With r²SCAN + Boltzmann transport with a constant mean free path, we obtain for Pt2Ga3 (P-3m1) (r2SCAN structure) (remark: this method missed its lab check) an ordinary weak-field Hall coefficient at 295 K (negative if electron-like) (field along a) of 5.04 ×10⁻¹⁰ m³/C, an ordinary weak-field Hall coefficient at 295 K (negative if electron-like) (field along c) of 3.43 ×10⁻¹⁰ m³/C and an ordinary weak-field Hall coefficient at 295 K (negative if electron-like) (averaged over directions) of 4.50 ×10⁻¹⁰ m³/C.
With PBEsol + Boltzmann transport with a constant relaxation time, we obtain for ZrGa2 (Cmmm, #65) (r2SCAN cell and atomic positions, with b > c > a) (remark: the same calculation in r2SCAN missed its lab check on Hall coefficients for a constant mean free path; a component's sign depends on the scattering that is assumed) an ordinary weak-field Hall coefficient at 295 K (negative if electron-like) (field along a) of -4.00 ×10⁻¹⁰ m³/C, an ordinary weak-field Hall coefficient at 295 K (negative if electron-like) (field along b) of 2.71 ×10⁻¹⁰ m³/C, an ordinary weak-field Hall coefficient at 295 K (negative if electron-like) (field along c) of 2.61 ×10⁻¹⁰ m³/C and an ordinary weak-field Hall coefficient at 295 K (negative if electron-like) (averaged over directions) of 0.441 ×10⁻¹⁰ m³/C.
Calculations on LaRu2As2 (I4/mmm, #139) (geometry optimized at the r²SCAN level) with r²SCAN + spin-orbit coupling + Boltzmann transport with a constant mean free path (remark: the same calculation in r2SCAN missed its lab check; so anisotropic that a polycrystal's value can lie far from the mean) yield an ordinary weak-field Hall coefficient at 295 K (negative if electron-like) (field along a) of 1.91 ×10⁻¹⁰ m³/C, an ordinary weak-field Hall coefficient at 295 K (negative if electron-like) (field along c) of -5.26 ×10⁻¹⁰ m³/C and an ordinary weak-field Hall coefficient at 295 K (negative if electron-like) (averaged over directions) of -0.484 ×10⁻¹⁰ m³/C.
Calculations on HfRhSi (Pnma, #62) (after r2SCAN structural relaxation, unit cell with b < a < c) with r²SCAN + Boltzmann transport with a constant relaxation time (remark: this method missed its lab check on Hall coefficients for a constant mean free path; a component's sign depends on the scattering that is assumed) yield an ordinary weak-field Hall coefficient at 295 K (negative if electron-like) (field along a) of 0.151 ×10⁻¹⁰ m³/C, an ordinary weak-field Hall coefficient at 295 K (negative if electron-like) (field along b) of 2.93 ×10⁻¹⁰ m³/C, an ordinary weak-field Hall coefficient at 295 K (negative if electron-like) (field along c) of 1.14 ×10⁻¹⁰ m³/C and an ordinary weak-field Hall coefficient at 295 K (negative if electron-like) (averaged over directions) of 1.41 ×10⁻¹⁰ m³/C.
With HSE06 + Boltzmann transport with a constant relaxation time, we obtain for ScPtIn (P-62m, #189) (geometry optimized at the r²SCAN level) (remark: the same calculation in r2SCAN missed its lab check on Hall coefficients for a constant mean free path; so anisotropic that a polycrystal's value can lie far from the mean) an ordinary weak-field Hall coefficient at 295 K (negative if electron-like) (field along a) of 0.735 ×10⁻¹⁰ m³/C, an ordinary weak-field Hall coefficient at 295 K (negative if electron-like) (field along c) of 14.6 ×10⁻¹⁰ m³/C and an ordinary weak-field Hall coefficient at 295 K (negative if electron-like) (averaged over directions) of 5.37 ×10⁻¹⁰ m³/C.
With r²SCAN + spin-orbit coupling + Boltzmann transport with a constant relaxation time, we obtain for B2 RuGa (Pm-3m) (r2SCAN structure) (remark: the same calculation in r2SCAN missed its lab check on Hall coefficients for a constant mean free path) an ordinary weak-field Hall coefficient at 295 K (negative if electron-like) of 1.44 ×10⁻¹⁰ m³/C.
Calculations on V3GeN (Cmcm, #63) (r2SCAN cell and atomic positions, with b > c > a) with PBEsol + Boltzmann transport with a constant mean free path (remark: the same calculation in r2SCAN missed its lab check; a lower, magnetic state may exist; a component's sign depends on the scattering that is assumed) yield an ordinary weak-field Hall coefficient at 295 K (negative if electron-like) (field along a) of 1.07 ×10⁻¹⁰ m³/C, an ordinary weak-field Hall coefficient at 295 K (negative if electron-like) (field along b) of -0.964 ×10⁻¹⁰ m³/C, an ordinary weak-field Hall coefficient at 295 K (negative if electron-like) (field along c) of -2.56 ×10⁻¹⁰ m³/C and an ordinary weak-field Hall coefficient at 295 K (negative if electron-like) (averaged over directions) of -0.818 ×10⁻¹⁰ m³/C.
With r²SCAN + Boltzmann transport with a constant mean free path, we obtain for ZrSb2 (Pnnm, #58) (relaxed using the r2SCAN functional, c the shortest axis and b the longest) (remark: this method missed its lab check; the mean Hall coefficient's sign depends on the scattering that is assumed; the bands' parts of the mean Hall coefficient nearly cancel, so unequal scattering could change even its sign; so anisotropic that a polycrystal's value can lie far from the mean) an ordinary weak-field Hall coefficient at 295 K (negative if electron-like) (field along a) of 27.8 ×10⁻¹⁰ m³/C, an ordinary weak-field Hall coefficient at 295 K (negative if electron-like) (field along b) of 19.2 ×10⁻¹⁰ m³/C, an ordinary weak-field Hall coefficient at 295 K (negative if electron-like) (field along c) of -43.0 ×10⁻¹⁰ m³/C and an ordinary weak-field Hall coefficient at 295 K (negative if electron-like) (averaged over directions) of 1.34 ×10⁻¹⁰ m³/C.
Calculations on BaNb4O6 (P4/mmm) (r2SCAN structure) with LAK + Boltzmann transport with a constant mean free path (remark: the same calculation in r2SCAN missed its lab check) yield an ordinary weak-field Hall coefficient at 295 K (negative if electron-like) (field along a) of -1.66 ×10⁻¹⁰ m³/C, an ordinary weak-field Hall coefficient at 295 K (negative if electron-like) (field along c) of -0.321 ×10⁻¹⁰ m³/C and an ordinary weak-field Hall coefficient at 295 K (negative if electron-like) (averaged over directions) of -1.21 ×10⁻¹⁰ m³/C.
Calculations on Li2AgAl (F-43m, #216) (geometry optimized at the r²SCAN level) with PBEsol + Boltzmann transport with a constant mean free path (remark: the same calculation in r2SCAN missed its lab check) yield an ordinary weak-field Hall coefficient at 295 K (negative if electron-like) of 0.611 ×10⁻¹⁰ m³/C.
With LAK + Boltzmann transport with a constant relaxation time, we obtain for full-Heusler YPd2Pb (geometry optimized at the r²SCAN level) (remark: the same calculation in r2SCAN missed its lab check on Hall coefficients for a constant mean free path; the lattice has imaginary phonons at 295 K in one or more functionals) an ordinary weak-field Hall coefficient at 295 K (negative if electron-like) of 2.87 ×10⁻¹⁰ m³/C.
Calculations on antiperovskite La3InC (geometry optimized at the r²SCAN level) with PBEsol + Boltzmann transport with a constant mean free path (remark: the same calculation in r2SCAN missed its lab check) yield an ordinary weak-field Hall coefficient at 295 K (negative if electron-like) of 3.44 ×10⁻¹⁰ m³/C.